DFT results

With ωB97M-V//PBE0-D3(BJ), we obtain for the gas-phase reaction Se(OH) → Se + OH (remark: not checked against measurements) a bond dissociation enthalpy, ΔH_298 of 273.3 kJ/mol, a reaction Gibbs free energy at 298 K and 1 bar of 241 kJ/mol, a reaction Gibbs free energy at 500 K and 1 bar of 219 kJ/mol and a reaction Gibbs free energy at 700 K and 1 bar of 196 kJ/mol.
Calculations on the gas-phase reaction Ga(NEt2)3 → Ga(NEt2)2 + NEt2 with r2SCAN-D4//PBE0-D3(BJ) (remark: not checked against measurements) yield a bond dissociation enthalpy, ΔH_298 of 272.2 kJ/mol.
With ωB97M(2)//PBE0-D3(BJ), we obtain for the gas-phase reaction ScCl2(OMe) → ScCl2 + OMe (remark: not checked against measurements) a bond dissociation enthalpy, ΔH_298 of 490.7 kJ/mol.
With PBE0-D3(BJ), we obtain for the gas-phase reaction SnF4(AsH3) → SnF4 + AsH3 (remark: not checked against measurements) a bond dissociation enthalpy, ΔH_298 of 44.5 kJ/mol and a reaction entropy ΔSr (298 K, 1 bar) of 129 J/(mol K).
Calculations on the gas-phase reaction WCl4(OH)2 → WCl3(OH)2 + Cl with ωB97M-V//PBE0-D3(BJ) yield a bond dissociation enthalpy, ΔH_298 of 204.0 kJ/mol, a reaction Gibbs free energy at 298 K and 1 bar of 159 kJ/mol, a reaction Gibbs free energy at 500 K and 1 bar of 129 kJ/mol and a reaction Gibbs free energy at 700 K and 1 bar of 99 kJ/mol.
Calculations on the gas-phase reaction SnCl3(OH) → SnCl2(OH) + Cl with CCSD(T)//PBE0-D3(BJ) yield a bond dissociation enthalpy, ΔH_298 of 350.8 kJ/mol.
Calculations on the gas-phase reaction WF5(NHMe) → WF5 + NHMe with CCSD(T)//PBE0-D3(BJ) (remark: not checked against measurements) yield a bond dissociation enthalpy, ΔH_298 of 328.3 kJ/mol.
With CCSD(T)//PBE0-D3(BJ), we obtain for the gas-phase reaction BiMe2(OiPr) → BiMe2 + OiPr (remark: not checked against measurements) a bond dissociation enthalpy, ΔH_298 of 265.0 kJ/mol.
With ωB97M-V//PBE0-D3(BJ), we obtain for the gas-phase reaction AlCl2(OSiH3) → AlCl2 + OSiH3 (remark: not checked against measurements) a bond dissociation enthalpy, ΔH_298 of 552.8 kJ/mol, a reaction Gibbs free energy at 298 K and 1 bar of 507 kJ/mol, a reaction Gibbs free energy at 500 K and 1 bar of 473 kJ/mol and a reaction Gibbs free energy at 700 K and 1 bar of 440 kJ/mol.
Calculations on the gas-phase reaction Li(dmamp) → Li + dmamp (dmamp: 1-dimethylamino-2-methyl-2-propoxo) with r2SCAN-D4//PBE0-D3(BJ) (remark: not checked against measurements) yield a bond dissociation enthalpy, ΔH_298 of 367.0 kJ/mol.
Calculations on the gas-phase reaction ZrF4(OH2) → ZrF4 + H2O with CCSD(T)//PBE0-D3(BJ) (remark: not checked against measurements) yield a bond dissociation enthalpy, ΔH_298 of 69.8 kJ/mol.
Calculations on the gas-phase reaction Ni(CO)3(PF3) → Ni(CO)3 + PF3 with ωB97M-V//PBE0-D3(BJ) (remark: this method missed its lab check) yield a bond dissociation enthalpy, ΔH_298 of 102.7 kJ/mol, a reaction Gibbs free energy at 298 K and 1 bar of 53 kJ/mol, a reaction Gibbs free energy at 500 K and 1 bar of 18 kJ/mol and a reaction Gibbs free energy at 700 K and 1 bar of -17 kJ/mol.
With r2SCAN-D4//PBE0-D3(BJ), we obtain for the gas-phase reaction GaMe2(dmae) → GaMe2 + dmae (dmae: 2-dimethylaminoethoxo) (remark: not checked against measurements) a bond dissociation enthalpy, ΔH_298 of 418.4 kJ/mol.
Calculations on the gas-phase reaction CuCp(CNMe) → CuCp + CNMe (CNMe: methyl isocyanide) with ωB97M-V//PBE0-D3(BJ) (remark: this method missed its lab check; unsure, as CCSD(T) disagrees) yield a bond dissociation enthalpy, ΔH_298 of 194.9 kJ/mol, a reaction Gibbs free energy at 298 K and 1 bar of 156 kJ/mol, a reaction Gibbs free energy at 500 K and 1 bar of 127 kJ/mol and a reaction Gibbs free energy at 700 K and 1 bar of 98 kJ/mol.
Calculations on the gas-phase reaction Mg(NMe2)2 → Mg(NMe2) + NMe2 with ωB97M(2)//PBE0-D3(BJ) (remark: not checked against measurements) yield a bond dissociation enthalpy, ΔH_298 of 272.5 kJ/mol.
Calculations on the gas-phase reaction Ga(OH)2 → Ga(OH) + OH with ωB97M(2)//PBE0-D3(BJ) (remark: not checked against measurements) yield a bond dissociation enthalpy, ΔH_298 of 213.0 kJ/mol.
With ωB97M(2)//PBE0-D3(BJ), we obtain for the gas-phase reaction Ga(thd)3 → Ga(thd)2 + thd (thd: 2,2,6,6-tetramethyl-3,5-heptanedionato) (remark: not checked against measurements) a bond dissociation enthalpy, ΔH_298 of 445.4 kJ/mol.
With ωB97M(2)//PBE0-D3(BJ), we obtain for the gas-phase reaction La(thd)3 → La(thd)2 + thd (thd: 2,2,6,6-tetramethyl-3,5-heptanedionato) (remark: not checked against measurements; the functionals disagree widely) a bond dissociation enthalpy, ΔH_298 of 528.6 kJ/mol.
Calculations on the gas-phase reaction IrCl(cod) → Ir(cod) + Cl (cod: 1,5-cyclooctadiene) with r2SCAN-D4//PBE0-D3(BJ) (remark: not checked against measurements) yield a bond dissociation enthalpy, ΔH_298 of 458.4 kJ/mol.
Calculations on the gas-phase reaction SOCl2 → SCl2 + O with r2SCAN-D4//PBE0-D3(BJ) (remark: not checked against measurements) yield a bond dissociation enthalpy, ΔH_298 of 457.4 kJ/mol.
Calculations on the gas-phase reaction ReCp(CO)2(PH3) → ReCp(CO)2 + PH3 with ωB97M-V//PBE0-D3(BJ) (remark: not checked against measurements) yield a bond dissociation enthalpy, ΔH_298 of 229.0 kJ/mol, a reaction Gibbs free energy at 298 K and 1 bar of 183 kJ/mol, a reaction Gibbs free energy at 500 K and 1 bar of 151 kJ/mol and a reaction Gibbs free energy at 700 K and 1 bar of 119 kJ/mol.
With ωB97M-V//PBE0-D3(BJ), we obtain for the gas-phase reaction Cu(Me-amd) → Cu + Me-amd (Me-amd: N,N'-dimethylacetamidinato) (remark: not checked against measurements) a bond dissociation enthalpy, ΔH_298 of 258.9 kJ/mol, a reaction Gibbs free energy at 298 K and 1 bar of 222 kJ/mol, a reaction Gibbs free energy at 500 K and 1 bar of 195 kJ/mol and a reaction Gibbs free energy at 700 K and 1 bar of 169 kJ/mol.
With ωB97M(2)//PBE0-D3(BJ), we obtain for the gas-phase reaction GeMe3(hfac) → GeMe3 + hfac (hfac: hexafluoroacetylacetonato) (remark: not checked against measurements) a bond dissociation enthalpy, ΔH_298 of 376.4 kJ/mol.
Calculations on the gas-phase reaction Hf(OMe)4(NH2Me) → Hf(OMe)4 + MeNH2 with PBE0-D3(BJ) (remark: not checked against measurements) yield a bond dissociation enthalpy, ΔH_298 of 65.6 kJ/mol and a reaction entropy ΔSr (298 K, 1 bar) of 144 J/(mol K).
Calculations on the gas-phase reaction Ir(Me-amd)3 → Ir(Me-amd)2 + Me-amd (Me-amd: N,N'-dimethylacetamidinato) with ωB97M(2)//PBE0-D3(BJ) (remark: not checked against measurements) yield a bond dissociation enthalpy, ΔH_298 of 287.8 kJ/mol.
With PBE0-D3(BJ), we obtain for the gas-phase reaction Si(CF3)Cl3 → SiCl3 + CF3 a bond dissociation enthalpy, ΔH_298 of 326.9 kJ/mol and a reaction entropy ΔSr (298 K, 1 bar) of 188 J/(mol K).
Calculations on the gas-phase reaction GeCl(NH2)3 → GeCl(NH2)2 + NH2 with CCSD(T)//PBE0-D3(BJ) (remark: not checked against measurements) yield a bond dissociation enthalpy, ΔH_298 of 368.6 kJ/mol.
With ωB97M-V//PBE0-D3(BJ), we obtain for the gas-phase reaction TiCl3(StBu) → TiCl3 + StBu (remark: not checked against measurements; unsure, as CCSD(T) disagrees) a bond dissociation enthalpy, ΔH_298 of 240.3 kJ/mol, a reaction Gibbs free energy at 298 K and 1 bar of 187 kJ/mol, a reaction Gibbs free energy at 500 K and 1 bar of 149 kJ/mol and a reaction Gibbs free energy at 700 K and 1 bar of 112 kJ/mol.
With PBE0-D3(BJ), we obtain for the gas-phase reaction BMe3(OMe2) → BMe3 + Me2O (remark: this method missed its lab check) a bond dissociation enthalpy, ΔH_298 of 15.9 kJ/mol and a reaction entropy ΔSr (298 K, 1 bar) of 175 J/(mol K).
Calculations on the gas-phase reaction AlCl3(NHMe2) → AlCl3 + HNMe2 with ωB97M-V//PBE0-D3(BJ) (remark: this method missed its lab check) yield a bond dissociation enthalpy, ΔH_298 of 181.5 kJ/mol, a reaction Gibbs free energy at 298 K and 1 bar of 132 kJ/mol, a reaction Gibbs free energy at 500 K and 1 bar of 98 kJ/mol and a reaction Gibbs free energy at 700 K and 1 bar of 64 kJ/mol.
With ωB97M(2)//PBE0-D3(BJ), we obtain for the gas-phase reaction TaF5(OMe2) → TaF5 + Me2O (remark: not checked against measurements) a bond dissociation enthalpy, ΔH_298 of 112.2 kJ/mol.
Calculations on the gas-phase reaction NH2Cl → NH2 + Cl with CCSD(T)//PBE0-D3(BJ) (remark: not checked against measurements) yield a bond dissociation enthalpy, ΔH_298 of 246.8 kJ/mol.